DFT results

compound; space group; case; functional; calculated E_gap [eV]; experiment
Cs2SeS2; Cmc21, no. 36; -; PBEsol; 1.05; -
Ge3Si3C2; Pmm2, no. 25; -; LAK; 0.40; -
Cs2Cd2SPo2 (010) surface; C2/m, no. 12; 4.7 Å film; HSE06; 2.51; -
Ti3SiO8; Immm, no. 71; -; SCAN; 1.98; -
rubidium sodium manganese fluoride (Rb2NaMnF6); -; (100) slab, about 12 Å thick, with H for the outermost F; HSE06; 0.00; -
intermetallic MnAu3 (100) surface; I4/mmm, no. 139; 4.0 Å film; PBEsol; 0.00; -
Zn2GeTe4; I-42m; (101) surface, 16.0 Å film; HSEsol; 1.56; -
rock salt indium monoselenide (001) surface; Fm-3m, no. 225; 14.5 Å film; HSE12s; 0.00; bulk InSe (phase not stated): band gap = 1.3 eV (300 K)
WCo2; Fd-3m; -; PBEsol; 0.00; -
SrGeV2O8 (100) surface; C2/m, no. 12; 8.4 Å film; r²SCAN; 1.23; -
Y3PAs2; C2/m, no. 12; -; PBEsol; 0.00; -
intermetallic Ni2CuAl5; R3m, no. 160; -; HSE06; 0.00; -
Y2GeSb (001) surface; Cmcm, no. 63; 8.2 Å film; r²SCAN+SOC; 0.00; -
RbGaPH; P3m1; (11-20) surface, 3.9 Å film; r²SCAN; 2.31; -
CdHg2S3; I-4m2; (100) surface, 6.2 Å film; GW (G₀W₀@r²SCAN); 2.58; -
scandium nickel silicide (Sc2Ni2Si); C2/c, no. 15; -; AM05; 0.00; -